DFT results

Calculations on a neutral lanthanum monovacancy in LaRhSn3 [No. 107] (periodic cell with 25 atoms) with GAM yield a density of states N(E) averaged over approximately EF ± 0.4 eV of 0.542 states/eV per atom.

Calculations on Hf2Cr3Ir [No. 194] with r2SCAN+rVV10 yield a density of states N(E) averaged over approximately EF ± 0.4 eV of 0.878 states/eV per atom.

With DFT (PBEsol), we obtain for a neutral lanthanum monovacancy in CaMg2LaAg4 [No. 166] (periodic cell with 32 atoms) a density of states N(E) averaged over approximately EF ± 0.4 eV of 0.533 states/eV per atom.

With DFT (PBEsol), we obtain for Ti4C2SSe [P-6m2] a density of states N(E) averaged over approximately EF ± 0.4 eV of 0.301 states/eV per atom.

Calculations on delta-Sb2Te with r2SCAN+rVV10 yield a density of states N(E) averaged over approximately EF ± 0.4 eV of 0.161 states/eV per atom.

With hybrid DFT (HSE06), we obtain for W6Mo3Cr3C7N5 [P1] a density of states N(E) averaged over approximately EF ± 0.4 eV of 0.260 states/eV per atom.

Calculations on Ga substituting for In in ScRhCoIn [F-43m] (1 in 8) with DFT (r2SCAN) yield a density of states N(E) averaged over approximately EF ± 0.4 eV of 0.386 states/eV per atom.

With DFT (PBEsol), we obtain for the neutral carbon interstitial in NbW3Al2N6 [No. 1] (periodic cell with 36 atoms) (remark: doubtful: it relaxed to a cell whose proportions differ from the given one's by over 8%) a density of states N(E) averaged over approximately EF ± 0.4 eV of 0.312 states/eV per atom.

Calculations on La6Cu3Zn10In2Ga9 [P2] (far pair) with optPBE-vdW (remark: doubtful: the average over energy may be far from the value at the Fermi level itself, and can even change the other way) yield a density of states N(E) averaged over approximately EF ± 0.4 eV of 0.411 states/eV per atom.

With DFT (PBEsol), we obtain for Pd5Zn [No. 189] a density of states N(E) averaged over approximately EF ± 0.4 eV of 1.262 states/eV per atom.

Calculations on a neutral Al vacancy (12-fold site) in PtAl3 [Cmcm] (32-atom cell) with hybrid DFT (HSE06) yield a density of states N(E) averaged over approximately EF ± 0.4 eV of 0.254 states/eV per atom.

Calculations on YIr3B2 [No. 191] with DFT (r2SCAN) yield a density of states N(E) averaged over approximately EF ± 0.4 eV of 0.306 states/eV per atom.

With DFT (r2SCAN), we obtain for CuIn [No. 194] (remark: doubtful) a density of states N(E) averaged over approximately EF ± 0.4 eV of 0.378 states/eV per atom.

With HSEsol, we obtain for a hafnium-on-zirconium substitution (site 1 of 2) in Zr3MoRu2Si3 [No. 8] (site fraction 1/9) a density of states N(E) averaged over approximately EF ± 0.4 eV of 0.222 states/eV per atom.

Calculations on a lithium-on-silver substitution in La2NiAgZn [No. 11] (25% Li doping) with vdW-DF2 yield a density of states N(E) averaged over approximately EF ± 0.4 eV of 0.838 states/eV per atom.

Calculations on a hafnium-on-yttrium substitution in YNi3Zn2 [No. 65] (site fraction 1/6) with HSE12s yield a density of states N(E) averaged over approximately EF ± 0.4 eV of 0.435 states/eV per atom.